Relaxed structures from a DFT study of a free-standing (100) film of 7 cation layers cut from rock salt (Fm-3m) MgO; 3×3 cell, bare, doped with 1 Ba for Mg per 79 Å² cell

They can include metastable forms, forms that only their symmetry keeps from distorting, and reference structures, such as a clean host or a free molecule. Many lattices were held, and may come from another functional. Learned potentials proposed many of the starting structures, and made any amorphous part.

A film (1 Ba, 62 Mg and 63 O atoms), relaxed in r2SCAN+rVV10:
126
Lattice="8.8817 0 0 0 8.8817 0 0 0 27.9" pbc="T T F"
O 0 -0.001 7.01
O 2.961 -0.001 7.01
O 5.922 -0.001 7.01
O 0 2.96 7.01
O 2.961 2.96 7.01
O 5.922 2.96 7.01
O 0 5.92 7.01
O 2.961 5.92 7.01
O 5.922 5.92 7.01
Mg 1.481 1.48 7.053
Mg 4.441 1.48 7.053
Mg 7.402 1.48 7.053
Mg 1.481 4.44 7.053
Mg 4.442 4.44 7.053
Mg 7.402 4.44 7.053
Mg 1.481 7.401 7.053
Mg 4.441 7.401 7.053
Mg 7.402 7.401 7.053
Mg 0.001 -0.001 9.125
Mg 2.961 -0.001 9.125
Mg 5.922 -0.001 9.125
O 1.481 1.479 9.132
O 4.442 1.479 9.132
O 7.402 1.479 9.132
Mg 0.001 2.96 9.125
Mg 2.961 2.96 9.125
Mg 5.922 2.96 9.125
O 1.481 4.44 9.132
O 4.442 4.44 9.132
O 7.402 4.44 9.132
Mg 0.001 5.92 9.125
Mg 2.961 5.92 9.125
Mg 5.922 5.92 9.125
O 1.481 7.401 9.132
O 4.442 7.401 9.132
O 7.402 7.401 9.132
Mg 1.481 1.479 11.222
Mg 4.442 1.479 11.222
Mg 7.402 1.479 11.222
O 0.001 2.959 11.222
O 2.962 2.959 11.222
O 5.922 2.959 11.222
Mg 1.481 4.44 11.222
Mg 4.442 4.44 11.222
Mg 7.403 4.44 11.222
O 0.001 5.92 11.222
O 2.962 5.92 11.222
O 5.922 5.92 11.222
Mg 1.481 7.4 11.222
Mg 4.442 7.4 11.222
Mg 7.402 7.4 11.222
O 0.001 8.881 11.222
O 2.962 8.881 11.222
O 5.922 8.881 11.222
O 1.482 1.478 13.315
O 4.443 1.478 13.316
O 7.403 1.478 13.316
Mg 0.002 2.959 13.316
Mg 2.962 2.959 13.316
Mg 5.923 2.96 13.316
O 1.482 4.439 13.314
O 4.443 4.439 13.315
O 7.403 4.439 13.315
Mg 0.002 5.92 13.316
Mg 2.962 5.92 13.316
Mg 5.923 5.919 13.316
O 1.482 7.4 13.315
O 4.443 7.4 13.316
O 7.403 7.4 13.316
Mg 0.003 8.88 13.316
Mg 2.961 8.88 13.316
Mg 5.923 8.88 13.317
Mg 1.483 1.487 15.408
Mg 4.437 1.484 15.407
Mg 7.409 1.484 15.407
O 2.967 2.955 15.408
O 5.923 2.963 15.412
O 8.88 2.955 15.408
Mg 1.483 4.439 15.408
Mg 4.434 4.439 15.408
Mg 7.413 4.439 15.408
O 2.967 5.923 15.408
O 5.924 5.915 15.412
O 8.88 5.923 15.408
Mg 1.483 7.391 15.408
Mg 4.437 7.394 15.407
Mg 7.409 7.394 15.407
O 0.006 8.88 15.412
O 2.959 8.88 15.412
O 5.924 8.88 15.407
O 1.483 4.439 17.448
O 1.483 1.483 17.51
O 4.444 1.478 17.497
O 7.404 1.478 17.497
Mg 5.924 2.949 17.489
Mg 0.036 2.992 17.541
Mg 2.93 2.991 17.542
O 4.439 4.439 17.51
O 7.409 4.439 17.51
Mg 0.036 5.886 17.541
Mg 2.93 5.886 17.541
Mg 5.924 5.929 17.489
O 1.483 7.394 17.51
O 4.444 7.4 17.497
O 7.404 7.4 17.497
Mg 2.973 8.879 17.489
Mg 5.924 8.88 17.481
Mg 8.875 8.88 17.489
Mg 1.484 1.442 19.535
Mg 4.48 4.438 19.535
Mg 7.37 4.438 19.535
Mg 1.484 7.434 19.535
Mg 4.462 1.46 19.562
Mg 7.387 1.46 19.562
O 5.925 2.959 19.611
O 5.925 5.918 19.611
Mg 4.462 7.417 19.562
Mg 7.387 7.417 19.562
O 0.004 8.879 19.611
O 2.964 8.879 19.611
O 5.925 8.879 19.628
O 3.044 2.878 19.705
O 8.806 2.879 19.705
O 3.044 5.998 19.705
O 8.806 5.998 19.705
Ba 1.484 4.438 20.89

A film (1 Ba, 62 Mg and 63 O atoms), relaxed in r2SCAN+rVV10:
126
Lattice="8.8817 0 0 0 8.8817 0 0 0 27.4" pbc="T T F"
O 2.96 0.003 7.007
O 5.92 0.003 7.007
O 8.88 0.003 7.007
O 2.96 2.963 7.007
O 5.92 2.963 7.007
O 8.88 2.963 7.007
O 2.96 5.924 7.007
O 5.92 5.924 7.007
O 8.88 5.924 7.007
Mg 1.479 7.404 7.049
Mg 1.479 1.483 7.05
Mg 4.44 1.483 7.05
Mg 7.4 1.483 7.05
Mg 1.479 4.443 7.05
Mg 4.44 4.443 7.05
Mg 7.4 4.443 7.05
Mg 4.44 7.404 7.05
Mg 7.4 7.404 7.05
Mg 2.96 0.003 9.12
Mg 5.92 0.002 9.122
Mg 8.881 0.003 9.12
O 1.479 1.483 9.128
O 4.44 1.483 9.129
O 7.4 1.483 9.129
Mg 2.96 2.963 9.122
Mg 5.92 2.963 9.122
Mg 8.881 2.963 9.122
O 1.479 4.443 9.128
O 4.44 4.443 9.129
O 7.4 4.443 9.129
Mg 2.96 5.923 9.12
Mg 5.92 5.923 9.122
Mg 8.881 5.923 9.12
O 1.479 7.404 9.126
O 4.44 7.404 9.128
O 7.4 7.404 9.128
O 2.959 0.002 11.215
O 5.92 0.002 11.219
O 8.881 0.002 11.215
Mg 1.479 1.483 11.219
Mg 4.438 1.481 11.22
Mg 7.402 1.481 11.22
O 2.959 2.963 11.219
O 5.92 2.963 11.22
O 8.881 2.963 11.219
Mg 1.479 4.442 11.219
Mg 4.438 4.445 11.22
Mg 7.402 4.445 11.22
O 2.959 5.924 11.215
O 5.92 5.924 11.219
O 8.881 5.924 11.215
Mg 1.479 7.404 11.212
Mg 4.44 7.404 11.219
Mg 7.4 7.404 11.219
Mg 0.001 0 13.306
Mg 2.957 0 13.306
Mg 5.92 0.002 13.315
O 1.479 1.485 13.316
O 4.431 1.474 13.311
O 7.409 1.474 13.311
Mg 2.959 2.963 13.315
Mg 5.92 2.963 13.304
Mg 8.881 2.963 13.315
O 1.479 4.441 13.316
O 4.431 4.452 13.311
O 7.409 4.452 13.311
Mg 0.001 5.926 13.306
Mg 2.957 5.926 13.306
Mg 5.92 5.924 13.315
O 1.479 7.404 13.291
O 4.441 7.404 13.316
O 7.398 7.404 13.316
O 5.919 2.964 15.322
Mg 1.479 1.473 15.411
Mg 4.427 1.471 15.408
Mg 7.412 1.471 15.408
O 0.006 2.964 15.428
O 2.95 2.964 15.428
Mg 1.478 4.454 15.411
Mg 4.426 4.457 15.408
Mg 7.412 4.456 15.408
O 0.02 5.945 15.402
O 2.937 5.946 15.402
O 5.919 5.932 15.428
Mg 1.478 7.404 15.37
Mg 4.429 7.405 15.411
Mg 7.409 7.405 15.411
O 0.019 8.864 15.402
O 2.938 8.863 15.402
O 5.919 8.877 15.428
O 4.278 1.323 17.499
O 7.56 1.323 17.499
Mg 0.036 2.964 17.526
Mg 2.92 2.964 17.526
O 4.278 4.605 17.5
O 7.56 4.605 17.499
Mg 0.036 5.963 17.529
Mg 2.92 5.963 17.529
Mg 5.919 5.963 17.526
Mg 0.036 8.847 17.529
Mg 2.92 8.847 17.529
Mg 5.919 8.848 17.526
O 1.478 1.476 17.554
O 1.478 4.452 17.554
O 1.478 7.405 17.575
O 4.431 7.405 17.554
O 7.407 7.405 17.554
Ba 5.919 2.964 17.929
Mg 1.478 1.473 19.61
Mg 1.478 4.456 19.61
Mg 4.427 7.406 19.61
Mg 7.411 7.405 19.61
O 5.919 0.027 19.683
O 2.981 2.965 19.683
O 8.857 2.965 19.683
O 5.919 5.903 19.683
Mg 1.478 7.405 19.716
O 0.013 5.94 19.756
O 2.943 5.941 19.756
O 0.013 8.87 19.756
O 2.943 8.871 19.756
Mg 4.375 1.421 19.883
Mg 7.462 1.421 19.883
Mg 4.375 4.509 19.883
Mg 7.462 4.508 19.883
O 5.919 2.965 20.393

A film (1 Ba, 62 Mg and 63 O atoms), relaxed in r2SCAN+rVV10:
126
Lattice="8.8817 0 0 0 8.8817 0 0 0 26.8" pbc="T T F"
O 0.007 0.003 7.006
O 2.971 0.004 6.999
O 5.925 0.003 6.999
Mg 4.448 1.481 7.033
O 0.007 2.959 7.005
O 2.971 2.958 6.999
O 5.925 2.958 6.999
Mg 1.495 4.433 7.04
Mg 7.4 4.433 7.04
O 0.007 5.922 6.989
O 2.97 5.922 7.006
O 5.926 5.922 7.005
Mg 1.495 7.41 7.04
Mg 7.4 7.41 7.04
Mg 1.486 1.481 7.053
Mg 7.409 1.481 7.053
Mg 4.448 4.442 7.053
Mg 4.448 7.401 7.053
Mg 0.007 0.003 9.127
Mg 2.975 0.008 9.119
Mg 5.921 0.007 9.119
O 1.483 1.481 9.145
O 4.448 1.481 9.113
O 7.412 1.481 9.145
Mg 0.007 2.959 9.127
Mg 2.975 2.954 9.119
Mg 5.921 2.954 9.119
O 1.507 4.422 9.112
O 4.448 4.445 9.145
O 7.39 4.423 9.112
Mg 0.007 5.922 9.055
Mg 2.97 5.922 9.127
Mg 5.926 5.922 9.127
O 1.507 7.421 9.112
O 4.448 7.398 9.145
O 7.39 7.421 9.112
O 0.007 5.922 10.996
O 2.989 0.021 11.228
O 5.909 0.02 11.228
Mg 4.449 1.481 11.209
O 2.989 2.941 11.228
O 5.909 2.941 11.228
Mg 1.526 4.403 11.2
Mg 7.371 4.404 11.2
Mg 1.526 7.44 11.2
Mg 7.372 7.439 11.2
Mg 1.5 1.481 11.264
Mg 7.397 1.481 11.263
O 0.008 2.968 11.268
Mg 4.448 4.429 11.263
O 2.961 5.922 11.268
O 5.936 5.922 11.267
Mg 4.448 7.414 11.263
O 0.008 8.875 11.268
Mg 0.009 0.059 13.4
Mg 3.021 0.052 13.4
Mg 5.879 0.051 13.4
O 1.497 1.481 13.4
O 4.45 1.481 13.4
O 7.402 1.481 13.4
Mg 0.009 2.903 13.4
Mg 3.02 2.91 13.4
Mg 5.879 2.911 13.4
O 1.674 4.256 13.4
O 7.226 4.257 13.4
O 4.45 4.433 13.4
Ba 0.01 5.922 13.4
Mg 3.028 5.921 13.4
Mg 5.872 5.922 13.4
O 4.45 7.41 13.4
O 1.674 7.587 13.4
O 7.226 7.586 13.4
Mg 1.5 1.481 15.537
Mg 7.398 1.481 15.537
O 0.008 2.968 15.532
Mg 4.449 4.429 15.537
O 2.962 5.921 15.533
O 5.936 5.921 15.532
Mg 4.449 7.413 15.537
O 0.008 8.875 15.532
O 2.989 0.021 15.572
O 5.91 0.02 15.572
Mg 4.45 1.481 15.591
O 2.989 2.941 15.572
O 5.91 2.941 15.572
Mg 1.526 4.403 15.6
Mg 7.372 4.404 15.6
Mg 1.526 7.44 15.6
Mg 7.372 7.439 15.6
O 0.008 5.922 15.804
Mg 0.008 0.002 17.672
Mg 2.976 0.008 17.681
Mg 5.922 0.007 17.681
O 1.484 1.481 17.655
O 4.449 1.481 17.687
O 7.413 1.481 17.655
Mg 0.008 2.959 17.672
Mg 2.976 2.954 17.681
Mg 5.922 2.954 17.681
O 1.507 4.422 17.688
O 4.449 4.445 17.655
O 7.391 4.422 17.688
Mg 0.008 5.921 17.745
Mg 2.971 5.921 17.673
Mg 5.927 5.921 17.672
O 1.507 7.421 17.688
O 4.449 7.398 17.655
O 7.391 7.42 17.688
Mg 1.487 1.481 19.746
Mg 7.41 1.481 19.746
Mg 4.449 4.442 19.746
Mg 4.449 7.401 19.746
O 0.008 0.003 19.794
O 2.972 0.003 19.801
O 5.926 0.003 19.801
Mg 4.449 1.481 19.766
O 0.008 2.958 19.794
O 2.972 2.958 19.801
O 5.926 2.958 19.801
Mg 1.496 4.433 19.76
Mg 7.401 4.433 19.76
O 0.008 5.921 19.811
O 2.971 5.921 19.794
O 5.927 5.921 19.794
Mg 1.496 7.41 19.76
Mg 7.401 7.41 19.76
